- monoclinic Mg3 O14 P4 Sr1 (P21/c): DFT (r2SCAN) electron effective mass m* 0.50 m0
- orthorhombic C2H10Cl4N2Zn (P212121): r²SCAN+rVV10 EFG tensor eigenvalue V_zz for Zn -1.97 ×10²¹ V/m², electric field gradient asymmetry η at the zinc nucleus 0.86, Zn NQCC (absolute value) 5.82 MHz, highest NQR transition frequency for Zn 1.57 MHz
- tetragonal Ru2 Sn1 Ta1 (I4/mmm): DFT (r2SCAN) elastic constant C11 370 GPa, elastic constant C12 156 GPa, elastic constant C13 170 GPa, elastic constant C33 393 GPa, elastic constant C44 100 GPa, elastic constant C66 19.9 GPa
- CoRh (P4/mmm): DFT (r2SCAN) (remark: metallic, and in good metals electrons carry most of the heat) Pugh's ratio B/G 2.36, longitudinal sound velocity 5.77 km/s, shear-wave speed c_s 3.00 km/s, Debye velocity 3.36 km/s, Θ_D 428 K, glass limit of κ_lat 1.2 W/m·K
- orthorhombic Ag2 Cs2 Hf1 S4 (C222): r²SCAN+rVV10 electron effective mass m* 0.52 m0
- Ti2Pd3Zn (P4mm): DFT (r2SCAN) DOS at E_F 0.56 per eV per atom
- rhombohedral As3 Sb4 (R-3m): r²SCAN+rVV10 cell volume per atom 27 Å^3/atom
- trigonal Br12 Mo2 W1 (P-31m): r²SCAN+U+rVV10 size of the spin moment per molybdenum atom with spin-orbit interaction included 2.28 μB
- Li2BaNb2O7 (C2/m): DFT (r2SCAN) mean Bader charge on lithium atoms 0.91 e, mean Bader charge on barium atoms 1.58 e, mean Bader charge on niobium atoms 2.85 e, mean Bader charge on oxygen atoms -1.30 e
- triclinic Na4 O4 Ti1 (P-1): DFT (r2SCAN) bulk modulus 58 GPa
- tetragonal Fe1 In1 Mn2 N1 (P4/mmm): DFT (r2SCAN) Fe–N nearest-neighbor distance 1.98 Å, Mn–N nearest-neighbor distance 2.02 Å, Mn–In nearest-neighbor distance 2.84 Å
- monoclinic Ca2 Co1 Nb2 O8 (C2/c): r²SCAN+U magnetic moment on the cobalt atom 2.63 μB